DFT results

tetragonal RuMo5 [P4/mmm, tetragonal]; r2SCAN+SOC; heat of formation 0.1 eV/atom